Computed values

Formula; Case; Method; Remark; Result
Si(111) with one H bonded to every outermost Si atom; etch step (*Si)3SiF + F(g) → (*Si)2SiF2 + *Si• (F• breaking the Si-Si back bond), surface area of 1.15 nm² per cell; RPBE//r2SCAN+rVV10; "r2SCAN+rVV10 missed its lab check on barriers; a barrierless path may exist; its electronic state is in doubt; semilocal DFT tends to lower or remove radicals' barriers; the etchant has already bound at the start; the saddle may be that of another motion"; "activation barrier (from the start of the path) 0.51 eV; transition-state energy (relative to the separated reactants) -2.51 eV"
amorphous SiO2 with 4.1×10¹⁴ OH/cm²; reaction O-H* + Hf(MeCp)2Me(OMe) → O-Hf(MeCp)2(OMe)* + CH4 (Hf(MeCp)2Me(OMe) = methoxo(methyl)bis(methylcyclopentadienyl)hafnium), A = 1.45 nm² per cell; optB88-vdW//r2SCAN+rVV10; "r2SCAN+rVV10 missed its lab check on barriers; a lower path may exist; one patch of a glass that a learned potential made; the reference surface relaxed to a lower form; the slab has a lower form"; "activation barrier (from the adsorbed state) 0.78 eV; transition-state energy (relative to the separated reactants) -1.06 eV"
Si(001) 2×1 surface with the first layer replaced by Ge, without co-adsorbates; "reaction SiH2CH3* → SiH2* + CH3* (decomposition of an adsorbed fragment; the group's CH3 moves to a surface Ge atom that is two bonds from its site, and its Si atom bonds to a surface Ge atom that is two bonds from its site) at the two atoms of one dimer (Ge-SiH2CH3 and Ge-H), A = 2.36 nm² per surface cell"; HSE06-D3(BJ)//r2SCAN+rVV10; "r2SCAN+rVV10 missed its lab check on barriers; a state with two lone dangling bonds may have a lower, spin-polarized form; a structure isn't fully relaxed"; "activation barrier 1.71 eV; reverse barrier 1.52 eV"
amorphous InGaZnO4 with 6.9 OH per nm²; etch step *In + *OH + HF(g) + NH3(g) → *In-F + H2O(g) + NH3(g) (HF turning OH into H2O, with NH3 as the proton's relay, with its F going to In), 1.16 nm² cell; ωB97M-V//r2SCAN+rVV10; "not checked against measurements; a barrierless path may exist; a higher saddle may lie on the way; one patch of a glass that a learned potential made; the saddle covers only a later part of the step; the surface is metastable, as it has a lower form"; "activation barrier (from the start of the path) 0.07 eV; transition-state energy (relative to the separated reactants) -1.47 eV"
clean W(110); "reaction SiMe3(OMe) → C4H11OSi* + H* (by C-H scission; SiMe3(OMe) = methoxytrimethylsilane), A = 1.13 nm² per cell"; optB88-vdW//r2SCAN+rVV10; r2SCAN+rVV10 missed its lab check on barriers; "activation barrier (from the adsorbed state) 0.43 eV; transition-state energy (relative to the separated reactants) -0.45 eV"
Cu native-oxide surrogate, Cu2O(100) with 5.6 bridging OH per square nanometer; "reaction Ru(cymene)(chd) → Ru(cymene)* + chd (with one of the surface's OH pulled off it and onto the Ru in the product's settled form; Ru(cymene)(chd) = (1,3-cyclohexadiene)(p-cymene)ruthenium), A = 1.43 nm² per cell"; HSE06-D3(BJ)//r2SCAN+rVV10; "r2SCAN+rVV10 missed its lab check on barriers; a higher saddle may lie on the way; a lower path may exist; crowded by its periodic images; the saddle may be that of another motion"; activation barrier (from the adsorbed state) 2.64 eV
clean Mo(110); "reaction C4H10N* → C4H8 + NH2* at a full inhibitor layer of butylamine (bound by BuNH2 → C4H10N* + ½ H2; 5.9 per nm²), A = 1.54 nm² per cell"; rev-vdW-DF2//r2SCAN+rVV10; "r2SCAN+rVV10 missed its lab check on layers' densities and losses; a lower path may exist"; activation barrier 1.55 eV
bare GaAs film surface, (110) orientation; reaction SiMe3(NMe2) → SiMe3* + NMe2* (dissociative adsorption), A = 1.35 nm² per surface cell; HSE06-D3(BJ)//r2SCAN+rVV10; r2SCAN+rVV10 missed its lab check on barriers; "activation barrier (from the adsorbed state) 1.28 eV; transition-state energy (relative to the separated reactants) 0.09 eV; reverse barrier 0.98 eV; overall barrier (largest rise from any state to a later one) 1.28 eV"
a-Si3N4 with 4.3 NH2/nm² and 4.3 NH/nm²; "reaction C3H8Cl2NSi* + H* → C3H9Cl2NSi at a full inhibitor layer of trichloro(propyl)silane (bound by Si(nPr)Cl3 + H* → SiC3H7Cl2* + HCl; 2.6 per nm²), A = 1.16 nm² per cell"; optB88-vdW//r2SCAN+rVV10; "r2SCAN+rVV10 missed its lab check on layers' densities and losses; its edge-sharing tetrahedra may be unusually reactive; one patch of a glass that a learned potential made; the slab has a lower form"; activation barrier 2.65 eV
Rh(111) whose terrace holds 4.0 Cl atoms per nm²; etch step *RhCl + *Cl → RhCl2(g) (the Rh is an adatom, and takes Cl from the terrace), surface area of 0.99 nm² per cell; r2SCAN+rVV10; "not checked against measurements; a higher saddle may lie on the way; r2SCAN+rVV10's magnetism here may be an artefact"; "activation barrier 0.05 eV; reverse barrier (from the adsorbed products) 0.31 eV"
otherwise H-covered 4H-SiC(000-1) with bilayer steps; "reaction SiHCl3(g) → SiCl3* + H* (dissociative adsorption; SiCl3 goes to the C atom and H to the Si atom) at an atom of a step's edge and a top atom bonded to it (bare Si and bare C), 2.62 nm² cell"; RPBE//r2SCAN+rVV10; r2SCAN+rVV10 missed its lab check on barriers; "activation barrier (from the adsorbed state) 0.22 eV; transition-state energy (relative to the separated reactants) 0.44 eV; reverse barrier 2.48 eV; overall barrier (largest rise from any state to a later one) 0.44 eV"
RuAl(110) with 6.0 Cl per nm² on its terrace; etch step *AlCl2 + *Cl → AlCl3(g) (the Al is an adatom, and takes Cl from the terrace), 1.00 nm² cell; RPBE//r2SCAN+rVV10; "not checked against measurements; its electronic state is in doubt; r2SCAN+rVV10's magnetism here may be an artefact"; "activation barrier 0.07 eV; overall barrier (largest rise from any state to a later one, desorption included) 0.66 eV"
a-Si2N2O surface with 1.7 NH2 nm⁻², 3.4 OH nm⁻² and 3.4 NH nm⁻²; reaction O-H* + Ge2H6 → O-GeH2(GeH3)* + H2, A = 1.18 nm² per cell; optB88-vdW//r2SCAN+rVV10; "r2SCAN+rVV10 missed its lab check on barriers; its edge-sharing tetrahedra may be unusually reactive; one patch of a glass that a learned potential made; the slab has a lower form"; "activation barrier (from the adsorbed state) 1.65 eV; transition-state energy (relative to the separated reactants) 1.08 eV"
otherwise clean Al0.5Ga0.5N(10-10); "reaction NH3(g) + CH3* → NH2* + CH4(g) (exchange with a surface group; the molecule's H atom bonds to the surface group's C atom, and the rest of the molecule stays on the surface) at a surface Ga atom, a neighbouring N bears H, 1.27 nm² cell"; r2SCAN+rVV10; "not checked against measurements; a higher saddle may lie on the way; one random arrangement of the alloy; the barrier may be largely the molecule's release from another site; the saddle covers only a later part of the step"; "activation barrier (from the adsorbed state) 1.43 eV; transition-state energy (relative to the separated reactants) -0.18 eV; reverse barrier (from the adsorbed products) 0.56 eV"
hydrogen-terminated germanium (111) with one Ge-H bond per top-layer atom; etch step (*Ge)3GeH + HF(g) + HF(g) → (*Ge)3GeF + HF(g) + H2(g) (HF replacing H, with a second HF as the proton's relay), simulation cell of 1.25 nm²; r2SCAN+rVV10; this method missed its lab check on barriers; "activation barrier (from the adsorbed state) 1.19 eV; transition-state energy (relative to the separated reactants) 0.62 eV; reverse barrier (from the adsorbed products) 1.52 eV"
amorphous Ta2O5 with 4.7 OH per nm²; "reaction C4H12NSi* + H2O → C4H13NOSi + H* at a full inhibitor layer of bis(dimethylamino)dimethylsilane (bound by SiMe2(NMe2)2 + H* → SiC4H12N* + C2H7N; 3.1 per nm²), 1.27 nm² cell"; r2SCAN+rVV10; "this method missed its lab check on layers' densities and losses; a higher saddle may lie on the way; one patch of a glass that a learned potential made; the slab has a lower form"; "activation barrier (from the adsorbed state) 1.63 eV; transition-state energy (relative to the separated reactants) 0.87 eV"
clean Ru(0001); "reaction C4H10O3P* + H2O → BuPO3H2 + OH* at a full inhibitor layer of butylphosphonic acid (bound by BuPO3H2 → PC4H10O3* + ½ H2; 5.7 per nm²), A = 1.57 nm² per cell"; rev-vdW-DF2//r2SCAN+rVV10; "r2SCAN+rVV10 missed its lab check on layers' densities and losses; a higher saddle may lie on the way; a lower path may exist; includes a rearrangement of the surface"; activation barrier (from the adsorbed state) 1.80 eV
α-AlF3(01-12) with one added AlF3 unit; ligand transfer F* + HCl → Cl* + HF, which hands Cl to the added Al atom (originally bonded to 5 F), 1.92 nm² cell; rev-vdW-DF2//r2SCAN+rVV10; "r2SCAN+rVV10 missed its lab check on barriers; a higher saddle may lie on the way; the barrier may be largely the molecule's release from another site"; "activation barrier (from the adsorbed state) 1.49 eV; transition-state energy (relative to the separated reactants) 0.58 eV; reverse barrier (from the adsorbed products) 0.46 eV"
pristine (100) surface of TiN; "reaction Mo(NtBu)2(NMe2)2 → Mo(NtBu)2(NMe2)* + NMe2* (Mo(NtBu)2(NMe2)2 = bis(tert-butylimido)bis(dimethylamido)molybdenum) at a full inhibitor layer of acetylacetone (enol) (bound by Hacac → C5H7O2* + ½ H2; 3.4 per nm²), A = 1.78 nm² per cell"; rev-vdW-DF2//r2SCAN+rVV10; "not checked against measurements; from a constrained structure, not a true saddle; its electronic state is in doubt"; activation barrier (from the adsorbed state) 4.38 eV
Cl-covered Si0.75Ge0.25(001)-2×1, coherently strained to Si (−1.0% in-plane strain); "reaction SiH4(g) + Cl* → H* + SiH3Cl(g) (exchange with a surface group; the two bonds swap partners) at a surface Si atom, A = 2.36 nm² per surface cell"; r2SCAN+rVV10; "not checked against measurements; one random arrangement of the alloy"; "activation barrier (from the adsorbed state) 1.53 eV; transition-state energy (relative to the separated reactants) 1.41 eV; reverse barrier (from the adsorbed products) 1.37 eV"
otherwise clean GaN(10-10) surface; reaction CH3* + H* → CH4(g) (recombinative desorption) at two bonded surface atoms (Sc-CH3 and N-H), A = 1.32 nm² per surface cell; ωB97M-V//r2SCAN+rVV10; r2SCAN+rVV10 missed its lab check on barriers; activation barrier 1.25 eV
bare Cu(111); reaction SiH(NMe2)3 → SiH(NMe2)2* + NMe2* (SiH(NMe2)3 = tris(dimethylamino)silane), 0.88 nm² cell; optB88-vdW//r2SCAN+rVV10; r2SCAN+rVV10 missed its lab check on barriers; "activation barrier (from the adsorbed state) 1.04 eV; transition-state energy (relative to the separated reactants) 0.13 eV"
hydroxylated monoclinic ZrO2(-111) surface with a bridging OH density of 4.5 nm⁻²; "reaction O-Zr(NMe2)3* + O3 → O-Zr(NMe2)2(NMeCH2-OOOH)* (oxidant's insertion; following O-H* + Zr(NMe2)4 → O-Zr(NMe2)3* + HNMe2; the grafted Zr is bonded to two O of the surface), A = 1.33 nm² per surface cell"; RPBE//r2SCAN+rVV10; "not checked against measurements; a higher saddle may lie on the way; a lower path may exist; an electron probably moves on adsorption; one determinant describes ozone poorly; the surface has already gained unpaired spins"; activation barrier (from the adsorbed state) 0.51 eV
H-covered GaN(000-1); reaction GaCH3(g) + H* → GaH(CH3)* (insertion in a surface bond) at a surface N atom, H on three top atoms in four, 1.05 nm² cell; r2SCAN+rVV10; not checked against measurements; "activation barrier (from the adsorbed state) 1.09 eV; transition-state energy (relative to the separated reactants) -0.26 eV; reverse barrier 1.34 eV"